{"formula": "zinc blende GaN with Li on 8.33% of the cation sites and Zr on 16.7% of the cation sites", "case": "stress-free, one quasi-random Ga36Zr8Li4N48 cell", "xc": "DFT (PBEsol)", "remark": "not checked against measurements", "lattice constant a [Å]": 4.584}
{"formula": "inverse spinel Zn2SnO4", "sg": "P4122", "case": "Ru_Sn defect, in the growth that favours it most, with chemical potentials relative to the elements of 0 eV for Ru and -2.02 eV for Sn", "xc": "r²SCAN with HSE06 band edges", "remark": "not converged with the cell's size; not checked against measurements", "formation energy with Fermi level at valence band top (charge +2) [eV]": -2.23}
{"formula": "α-cristobalite SiO2(101) slab with single (Q3) silanols at a coverage of 4.9 nm⁻²", "case": "O atom (in C9H17N2O3Ti; bonded to C and O) of the adsorbed product of the step O-Ti(C5H5)(NMe2)2* + O3 → O-Ti(NMe2)2(C5H5O3)* (earlier: TiCp(NMe2)3 binds at O-H and loses NMe2 as HNMe2), coverage 0.61 per nm²", "xc": "r²SCAN ΔSCF on r²SCAN+rVV10 geometries", "remark": "its lab check passed, but had no case like this; the product may have lower forms; less sure, as electrons probably drifted into a level that the hole pulls down", "core-level O 1s binding energy (from the vacuum level of the adsorbate-free surface, calibrated to one measured line) [eV]": 539.15, "core-level O 1s binding-energy shift (relative to the substrate's own line) [eV]": 1.18, "final-state (screening) part of the O 1s shift (relative to the substrate's own line) [eV]": -0.63}
{"formula": "Ga-on-Al substitution close to the Al2O3/GaN(0001) heterointerface", "case": "4.8 Å into the amorphous Al2O3 from interface 1, the Ga face, (0001), of GaN against Al2O3, at a site bonded to 4 O", "xc": "TASK", "remark": "one site in one model; one charge is only metastable; the same calculation in HSE06 missed its lab check", "transition level above valence band of GaN (0/-1) [eV]": 3.35, "transition level above valence band of GaN (0/-2) [eV]": 3.15}
{"formula": "beta-Ga2O3", "sg": "C2/m", "case": "Mo_Ga defect, charge +2, spin 1/2, on the Ga site with 6 O at a mean 2.00 Å, about Cs symmetry, nucleus: Mo with 6 O at 1.90 to 2.09 Å, part of the defect and with the most spin", "xc": "HSE06 hybrid DFT", "remark": "transition-metal guests' couplings missed their lab check; the orbital term is left out, and may be large", "isotropic ⁹⁵Mo hyperfine coupling a [MHz]": 75.8, "axial ⁹⁵Mo hyperfine coupling b (A∥ = a + 2b) [MHz]": 35.0}
{"formula": "monolayer-H-terminated diamond(111) (one H per top C)", "case": "Hf atom (in C6H18HfN3; bonded to 3 N, and to C of the surface) of the adsorbed product of the step C-H* + Hf(NMe2)4 → C-Hf(NMe2)3* + HNMe2, coverage 1.14 per nm²", "xc": "PBEsol ΔSCF on r²SCAN+rVV10 geometries", "remark": "not checked against measurements; the product may have lower forms; less sure, as electrons probably drifted into a level that the hole pulls down; less sure for a transition metal in a compound", "core-level Hf 4f7/2 binding-energy shift (relative to Hf bonded to 4 N in gaseous Hf(NMe2)4) [eV]": -0.22}
{"formula": "amorphous In-Ga-Zn-O (In:Ga:Zn = 1:2:1)", "case": "O atom (bonded to 3 In and 1 Ga; 3.16 Å from the defect) at interstitial H (charge +1; as a hydroxyl; nearest metals Zn at 2.3 Å, In at 2.4 Å, Ga at 2.6 Å, In at 2.6 Å and Ga at 2.8 Å)", "xc": "r2SCAN meta-GGA", "remark": "such values missed their lab check; a learned potential made the glass", "quadrupole coupling C_Q of ¹⁷O [MHz]": -2.15, "field-gradient asymmetry η": 0.28}
{"formula": "organosilicate glass (SiCOH) with 25% of the bridging O atoms replaced by CH2 (Si32C16O48H32 supercell)", "case": "reaction Si-C + H2S → Si-SH + H-C of one molecule with one Si-C bond, at one 1.87 Å bond picked for a low transition state, with the attacked Si bonded to 2 O and 2 C, and the leaving C to 2 H and 2 Si at angles of 109°, 110° and 111° to the bond", "xc": "rev-vdW-DF2 on r²SCAN+rVV10 geometries", "remark": "not checked against measurements; the glass is a bond-switching model", "energy of the molecule beside the bond before it reacts (relative to the free gas and the empty glass) [eV]": -0.57}
{"formula": "hydroxylated monoclinic HfO2(-111) surface bearing 2.3 terminal OH and 2.3 bridging OH per nm²", "case": "reaction O-H* + SiH(NMe2)3 → O-SiH(NMe2)2* + HNMe2 (first ligand exchange), 1.31 nm² cell", "xc": "r²SCAN+rVV10", "remark": "not checked against measurements; other bonds change too; the by-product is still bonded", "reaction energy (from the separated reactants to the adsorbed products, before desorption) [eV]": -1.07}
{"formula": "half a monolayer of O in threefold-hollow sites on Mo(110), 2×1", "case": "band of the symmetric Mo-S stretch of SH bonded to three Mo (one mode per cell) at the reacting site after the step H2S → SH* + H* (H2S dissociates at a bond to H), 1.1 nm² cell", "xc": "DFT (PBEsol)", "remark": "such values missed their lab check in r2SCAN+rVV10; the product may have lower forms", "harmonic wavenumber [cm-1]": 309}
{"formula": "aqueous cleavage of the Ga-O bond of Ga(OH)2(H2O)-OSn(OH)3 (a cluster model of an oxide of In, Ga, Zn or Sn, such as IGZO or ITO) by HF with H3O⁺", "case": "3 further explicit waters, etchant at 1 mol/L, its parts already together, a path on which the metal first binds the new group", "xc": "ωB97M-V/SMD//B3LYP-D4", "remark": "this method missed its lab check; includes the metal's uptake of water; the metal may hold too few waters; forms with a further bridge, which can be much lower, were left out", "electronic energy of the reactant complex relative to the separated reactants [kJ/mol]": -195.9, "electronic energy of the first transition state relative to the separated reactants (Ga-F forms and 2 H transfers) [kJ/mol]": -154.9, "electronic energy of the intermediate relative to the separated reactants (with the bond whole and a new group other than water on the metal) [kJ/mol]": -230.7, "electronic energy of the second transition state relative to the separated reactants (Ga-O breaks and H transfer) [kJ/mol]": -175.5, "electronic energy of the product complex relative to the separated reactants [kJ/mol]": -191.5}
{"formula": "hydroxylated (0001) surface of hexagonal La2O3 with 10.0 OH groups per nm²", "case": "Cl atom (bonded to 3 La of the surface) of reacted Cl2 (split into 2 × Cl (on La)), coverage 0.83 per nm²", "xc": "r²SCAN+rVV10", "remark": "one of several forms of this termination; the surface is metastable, as it has a lower form; other products may be lower", "shortest bond length Cl-La (to the surface) [Å]": 3.00, "longest bond length Cl-La (to the surface) [Å]": 3.14, "height above the adsorbate-free surface's top heavy atom [Å]": 0.4}